{"formula": "W₂Se₃Te", "case": "point defect S_Se (site 1 of 3) in a sheet, 16.7% S", "xc": "HSE06", "remark": "doubtful", "E_vac − E_VBM [eV]": 5.5}
{"formula": "monoclinic scandium dioxide", "sg": "C2/m", "case": "(010) slab, 10.1 Å film", "xc": "HSE06", "E_vac − E_VBM [eV]": 5.6}
{"formula": "monoclinic lithium barium niobium nitride (Li₃Ba₂NbN₄)", "sg": "C2/c", "case": "(001) slab, 19.1 Å film", "xc": "TASK", "E_vac − E_VBM [eV]": 2.6}
{"formula": "monoclinic titanium tin platinum selenide (Ti₂SnPtSe₈)", "sg": "C2/m", "case": "ultrathin sheet, 1 layer", "xc": "r2SCAN+D3(BJ)", "E_vac − E_VBM [eV]": 5.6}